[r2SCAN on r2SCAN+rVV10 geometries] (101) face of alpha-cristobalite SiO2 carrying 4.9 hydroxyls per square nanometre as single silanols, C atom (in C12H29HfO4; bonded to 3 H and C; one of 8 alike) of reacted Hf(OiPr)4 (turned into C12H29HfO4 (with H from the slab, on O)), surface coverage 0.61 nm⁻² (remark: other products may be lower): Bader charge of C (ground state) = 0.00 e, Bader charge of C (with the core hole, counting its charge) = -1.10 e, adsorbate's gain of Bader electrons with the core hole (which overstates the charge transfer) = 0.07, range of the initial-state C 1s shifts over the like atoms (highest less lowest) = 0.61 eV